{"compound": "C20H26O16Zn2", "space_group": "P-1, No. 2", "method": "r2SCAN+rVV10", "mean electron effective mass [electron masses]": 4.30}
{"compound": "ordered PbTe0.75S0.25", "space_group": "P4/mmm, No. 123", "method": "r2SCAN+rVV10", "electron mass (in the ab plane) [m_e]": 0.24, "electron mass (along c) [m_e]": 0.16}
{"compound": "Pd3PtAu12", "space_group": "P4/mmm", "method": "r2SCAN", "electrons per atom (filled shells, Pd 4d)": 9.5, "band centre from the Fermi level (filled shells, Pd 4d) [eV]": -2.02, "electrons per atom (filled shells, Pt 5d)": 9.3, "band centre from the Fermi level (filled shells, Pt 5d) [eV]": -2.23, "electrons per atom (filled shells, Au 5d)": 9.7, "band centre from the Fermi level (filled shells, Au 5d) [eV]": -4.10}
{"compound": "Dy3Rh4Ge13", "space_group": "Pm-3n, No. 223", "method": "r2SCAN", "field gradient Vzz (Rh) [×10²¹ V/m²]": 2.44, "field gradient's asymmetry (Rh)": 0.00}
{"compound": "RuO2F2", "space_group": "P4_12_12, No. 92", "method": "r2SCAN", "reflectance (450 nm) [%]": 35, "reflectance (550 nm) [%]": 34, "reflectance (633 nm) [%]": 30, "reflectance (650 nm) [%]": 32}
{"compound": "Pd6GaAl2", "space_group": "P4_2/mnm, No. 136", "method": "r2SCAN", "states at the Fermi level per eV per atom of its element (Pd 4d)": 0.23, "states at the Fermi level per eV per atom of its element (Ga 4s)": 0.061, "states at the Fermi level per eV per atom of its element (Ga 4p)": 0.32, "states at the Fermi level per eV per atom of its element (Al 3p)": 0.33}
{"compound": "NaScMo2O8", "space_group": "P-3m1, No. 164", "method": "r2SCAN", "field gradient Vzz (Na) [×10²¹ V/m²]": -1.02, "field gradient's asymmetry (Na)": 0.00, "quadrupole coupling size (Na) [MHz]": 2.56, "highest NQR line (Na) [MHz]": 1.28, "field gradient Vzz (Sc) [×10²¹ V/m²]": -1.65, "field gradient's asymmetry (Sc)": 0.00}
{"compound": "RuZnSn", "space_group": "I4/mmm, No. 139", "method": "r2SCAN", "plasma frequency [eV]": 3.44, "rms Fermi velocity [×10⁵ m/s]": 3.70, "resistivity times mean free path [×10⁻¹⁶ Ω m²]": 16.9, "lowest plasma frequency [eV]": 2.39, "highest plasma frequency [eV]": 3.86, "resistivity times mean free path along best axis [×10⁻¹⁶ Ω m²]": 12.9}
{"compound": "KCaHgCl5", "space_group": "C2/c, No. 15", "method": "r2SCAN+rVV10", "electrons per atom (filled shells, K 3p)": 6.0, "band centre from the valence band top (filled shells, K 3p) [eV]": -11.30, "electrons per atom (filled shells, Hg 5d)": 10, "band centre from the valence band top (filled shells, Hg 5d) [eV]": -4.99, "electrons per atom (filled shells, Cl 3p)": 5.7, "band centre from the valence band top (filled shells, Cl 3p) [eV]": -1.14}
{"compound": "La9Ru4In5", "space_group": "I4/mmm, No. 139", "method": "r2SCAN", "absorption of a small sphere in water (400 to 700 nm) [μm²/μm³]": 13, "absorption of a small sphere in water (700 to 1350 nm) [μm²/μm³]": 5.8}
{"compound": "LiNO3·3H2O", "space_group": "Cmcm", "method": "r2SCAN+rVV10", "electrons per atom (filled shells, N 2p)": 1.8, "band centre from the valence band top (filled shells, N 2p) [eV]": -7.67, "electrons per atom (filled shells, H 1s)": 0.4, "band centre from the valence band top (filled shells, H 1s) [eV]": -6.67, "electrons per atom (filled shells, O 2p)": 4.8, "band centre from the valence band top (filled shells, O 2p) [eV]": -3.26}
{"compound": "NbMo3B4", "space_group": "Amm2, No. 38", "method": "r2SCAN", "mean Bader basin volume (Nb) [Å³]": 11.8, "mean Bader basin volume (Mo) [Å³]": 13.0, "mean Bader basin volume (B) [Å³]": 8.4}
{"compound": "Mg2Co5AlB2", "space_group": "P4/mbm, No. 127", "method": "r2SCAN", "colour CIELAB (L*)": 74, "colour CIELAB (a*)": 2, "colour CIELAB (b*)": 2, "colour CIELAB (C*)": 3}
{"compound": "K2ScP2S7", "space_group": "P-1", "method": "r2SCAN+rVV10", "bulk modulus [GPa]": 25}
{"compound": "SrAg2Zn2", "space_group": "I4/mmm, No. 139", "method": "r2SCAN", "mean Bader charge (Sr) [e]": 1.43, "mean Bader charge (Ag) [e]": -0.71, "mean Bader charge (Zn) [e]": 0.00}
{"compound": "C12H18O2", "space_group": "P-1, No. 2", "method": "r2SCAN+rVV10", "hole mass (at 6° from a) [m_e]": 4.1, "hole mass (at 3° from c) [m_e]": 18}
{"compound": "Sr3In2(PO4)4", "space_group": "P21/c", "method": "r2SCAN", "volume [Å³ per atom]": 13.5}
{"compound": "FeRh2Ir8", "space_group": "C2/m, No. 12", "method": "r2SCAN", "nearest neighbours (Ir–Ir) [Å]": 2.68, "nearest neighbours (Fe–Ir) [Å]": 2.69, "nearest neighbours (Rh–Ir) [Å]": 2.70}
{"compound": "Ba3CrZr2O9", "space_group": "C2/m, No. 12", "method": "r2SCAN+U", "volume [Å³ per atom]": 13.8}
{"compound": "Fe3Al", "space_group": "P2/m", "method": "r2SCAN", "net magnetic moment [μB per atom]": 1.88, "experiment": "Fe3Al (Fm-3m): saturation moment per atom 1.3 μB"}
{"compound": "Rb2KGaBr4", "space_group": "P2/m, No. 10", "method": "r2SCAN+rVV10", "energy above hull [meV/atom]": 83, "cohesive energy [eV/atom]": 3.03, "density [g/cm³]": 3.44}
{"compound": "RbK2Rh3F12", "space_group": "R-3m", "method": "r2SCAN", "formation energy [eV per atom]": -2.25}
{"compound": "BaRhZn2", "space_group": "Cmcm", "method": "r2SCAN", "reflectance (450 nm) [%]": 53, "reflectance (550 nm) [%]": 57, "reflectance (633 nm) [%]": 55, "reflectance (650 nm) [%]": 55}
{"compound": "AuAs2", "space_group": "Pnnm, No. 58", "method": "r2SCAN", "unscreened plasma energy of free electrons [eV]": 5.35, "least unscreened plasma energy over polarisations [eV]": 4.91, "lowest plasmon [eV]": 17.59, "sunlight absorbed by an opaque piece [%]": 41, "daylight through a 10 nm film [%]": 18, "width of hyperbolic range [eV]": 0.00}